Computed values

formula  system  theory  remark  result
K + Y system (two neutral atoms in free space)  lowest state found, impact parameter b = 0, vs. Ecm  scalar-relativistic MP2  not checked against measurements  minimum interatomic separation R_min in a collision at 1 eV 2.699 Å; minimum interatomic separation R_min in a collision at 3 eV 2.197 Å; minimum interatomic separation R_min in a collision at 10 eV 1.769 Å; minimum interatomic separation R_min in a collision at 30 eV 1.433 Å; minimum interatomic separation R_min in a collision at 100 eV 1.089 Å; minimum interatomic separation R_min in a collision at 300 eV 0.816 Å
Sr + Os system (two neutral atoms in free space)  lowest state found, impact parameter b = 0, vs. Ecm  scalar-relativistic Hartree-Fock  not checked against measurements; lacks spin-orbit coupling, which matters here  minimum interatomic separation R_min in a collision at 3 eV 2.126 Å; minimum interatomic separation R_min in a collision at 10 eV 1.732 Å; minimum interatomic separation R_min in a collision at 30 eV 1.460 Å; minimum interatomic separation R_min in a collision at 100 eV 1.184 Å
C + Ga system (two neutral atoms in free space)  lowest state found, impact parameter b = 0, vs. Ecm  scalar-relativistic ωB97M-V  not checked against measurements  minimum interatomic separation R_min in a collision at 1000 eV 0.3598 Å; minimum interatomic separation R_min in a collision at 3000 eV 0.2199 Å
Ar + Ni system (two neutral atoms in free space)  lowest state found, impact parameter b = 0, vs. Ecm  scalar-relativistic PBE0  not checked against measurements  minimum interatomic separation R_min in a collision at 1 eV 1.950 Å; minimum interatomic separation R_min in a collision at 3 eV 1.666 Å; minimum interatomic separation R_min in a collision at 10 eV 1.404 Å; minimum interatomic separation R_min in a collision at 30 eV 1.167 Å; minimum interatomic separation R_min in a collision at 100 eV 0.900 Å; minimum interatomic separation R_min in a collision at 300 eV 0.693 Å
an isolated pair of neutral Mg and Si atoms  lowest electronic state found, head-on collision, by centre-of-mass energy  scalar-relativistic MP2  not checked against measurements  minimum interatomic separation R_min in a collision at 1 eV 1.952 Å; minimum interatomic separation R_min in a collision at 3 eV 1.782 Å; minimum interatomic separation R_min in a collision at 10 eV 1.485 Å; minimum interatomic separation R_min in a collision at 30 eV 1.124 Å; minimum interatomic separation R_min in a collision at 100 eV 0.808 Å; minimum interatomic separation R_min in a collision at 300 eV 0.593 Å
Cl + La system (two neutral atoms in free space)  lowest state found, impact parameter b = 0, vs. Ecm  scalar-relativistic r2SCAN  not checked against measurements; r2SCAN's free La atom has a configuration that isn't the lowest in CCSD(T)  minimum interatomic separation R_min in a collision at 1 eV 1.856 Å; minimum interatomic separation R_min in a collision at 3 eV 1.792 Å; minimum interatomic separation R_min in a collision at 10 eV 1.640 Å; minimum interatomic separation R_min in a collision at 30 eV 1.422 Å; minimum interatomic separation R_min in a collision at 100 eV 1.132 Å
an isolated pair of neutral Ne and Ta atoms  lowest electronic state found, head-on collision, by centre-of-mass energy  scalar-relativistic Hartree-Fock  not checked against measurements; lacks spin-orbit coupling, which matters here  minimum interatomic separation R_min in a collision at 1 eV 2.123 Å; minimum interatomic separation R_min in a collision at 3 eV 1.792 Å; minimum interatomic separation R_min in a collision at 10 eV 1.493 Å; minimum interatomic separation R_min in a collision at 30 eV 1.232 Å; minimum interatomic separation R_min in a collision at 100 eV 0.944 Å; minimum interatomic separation R_min in a collision at 300 eV 0.717 Å
an isolated pair of neutral Tc and Bi atoms  lowest electronic state found, head-on collision, by centre-of-mass energy  scalar-relativistic CCSD(T)  not checked against measurements; lacks spin-orbit coupling, which matters here; less sure, as one determinant describes the pair poorly  minimum interatomic separation R_min in a collision at 10 eV 1.797 Å; minimum interatomic separation R_min in a collision at 30 eV 1.568 Å